Calculated properties

compound; method; remark; result
Sn_Mo–V_S complex in free-standing monolayer 2H-MoS₂; rev-vdW-DF2; not checked against measurements; formation energy when neutral (from α-Sn, bcc Mo and α-S) 6.90 eV
Re on W's site in free-standing monolayer WSe2 (2H) under 4% biaxial tension; rev-vdW-DF2; "depends on the cell's size; a lower bound, as the guest's own compounds aren't counted; not checked against measurements"; "formation energy of the neutral defect (W-rich, Re from hcp Re) 1.33 eV; formation energy of the neutral defect (Se-rich, Re from hcp Re) -0.02 eV"
substitutional point defect Ni_N in an unsupported h-BN monolayer; HSE06 hybrid DFT; "a hybrid suits the metal reservoir poorly; a lower bound, as the guest's own compounds aren't counted; not checked against measurements"; "neutral defect formation energy (B-rich, Ni from fcc Ni) 4.98 eV; neutral defect formation energy (N-rich, Ni from fcc Ni) 7.65 eV"
substitutional N on the Te site in freestanding 2H-MoTe₂ monolayer; r2SCAN+rVV10; "a lower bound, as the guest's own compounds aren't counted; not checked against measurements"; "neutral defect formation energy (Mo-rich, N from N₂ gas) 0.48 eV; neutral defect formation energy (Te-rich, N from N₂ gas) 0.81 eV"
Bi on W's site in free-standing monolayer 2H-WS2; r2SCAN+rVV10; "a lower bound, as the guest's own compounds aren't counted; not checked against measurements"; "E^f[D^0] at the W-rich limit, with solid Bi as the Bi reservoir 6.46 eV; E^f[D^0] at the S-rich limit, with solid Bi as the Bi reservoir 3.91 eV"
substitutional Al on the Mo site in freestanding 2H-MoSe₂ monolayer; r2SCAN+rVV10; "a lower bound, as the guest's own compounds aren't counted; not checked against measurements"; "neutral defect formation energy (Mo-rich, Al from fcc Al) 2.69 eV; neutral defect formation energy (Se-rich, Al from fcc Al) 0.64 eV"
Sn-site Pb in free-standing 1T-SnS₂ single layer; HSE06 hybrid DFT; "a lower bound, as the guest's own compounds aren't counted; not checked against measurements"; "neutral defect formation energy (Sn-rich, Pb from fcc Pb) 1.47 eV; neutral defect formation energy (S-rich, Pb from fcc Pb) 0.11 eV"